Q: What does WC give for the (010) SnPb5Te6 surface in C2/m (13.6 Å slab) (remark: doubtful: it includes the strain energy of another functional's geometry)?
A: The E_surf is 0.41 J/m^2.

Task: estimate the MACE-MPA-0 (machine-learned potential) result for the (110) SnAuCa4N2 surface in Amm2 (4.3 Å slab).
Answer: E_surf 0.74 J/m^2

Task: estimate the r2SCAN+SOC result for the (001) CuPt surface in I41/amd (9.5 Å slab).
Answer: E_surf 2.03 J/m^2

Task: estimate the WC result for the (001) Ni8PtV2 surface in C2/m (10.8 Å slab) (remark: doubtful: it includes the strain energy of another functional's geometry).
Answer: E_surf 3.21 J/m^2

Q: What does HSE give for the (001) surface of CsO4Br in I41/amd (14.8 Å film)?
A: The E_surf is 0.08 J/m^2.

Q: What does MACE-MPA-0 (machine-learned potential) give for the (11-20) Co2RuMo3Si3 surface in P3m1 (7.9 Å slab)?
A: The E_surf is 1.95 J/m^2.

Task: estimate the HSE result for the (11-20) surface of SrZn2F6 in P-31m (10.6 Å film).
Answer: E_surf 0.52 J/m^2

Task: estimate the PET-OMat-S (machine-learned potential) result for the (010) Al2AgMgSr surface in Imm2 (9.0 Å slab).
Answer: E_surf 0.73 J/m^2

Task: estimate the SevenNet-l3i5 (machine-learned potential) result for the (100) CuSr2O2ClI surface in I4mm (4.0 Å slab).
Answer: E_surf 0.51 J/m^2

Q: What does r²SCAN give for the (11-20) CrFrSe2 surface in R-3m (3.9 Å slab)?
A: The E_surf is 0.19 J/m^2.

Task: estimate the r2SCAN-L result for the (010) facet of MgGeN2 (magnesium germanium nitride) in P21/c (9.8 Å slab) (remark: doubtful: it includes the strain energy of another functional's geometry).
Answer: E_surf 1.52 J/m^2

Task: estimate the HSE result for the (10-10) In4PAs3 surface in R-3m (3.4 Å slab) (remark: doubtful: it includes the strain energy of another functional's geometry).
Answer: E_surf 0.50 J/m^2